Calculated properties

Q: What does HSE give for RbInICl (space group R3m)?
A: The computed lowest direct bandgap is 3.39 eV, the computed SOC-corrected band gap is 3.20 eV and the computed lowest direct bandgap including spin-orbit interaction is 3.30 eV.

Q: What does HSE give for Na3PaNb2N6 (space group C2/m)?
A: The computed lowest direct bandgap is 2.40 eV, the computed SOC-corrected band gap is 2.25 eV and the computed lowest direct bandgap including spin-orbit interaction is 2.38 eV.

Q: What does r²SCAN+rVV10 give for C10H16O4 (space group P-1)?
A: The conduction-band effective mass at 7° from the a axis is 1.2 m_e, the electron effective mass at 25° from [111] is 3.4 m_e and the electron effective mass at 4° from [01−1] is 4.6 m_e.

Q: What does r²SCAN give for Bi3GaSb2O11 (space group Pc)?
A: The conduction-band effective mass at 16° from the a axis is 2.3 m_e, the effective electron mass in the b direction is 2.5 m_e and the electron effective mass along a direction 16° from the reciprocal axis c* is 4.7 m_e.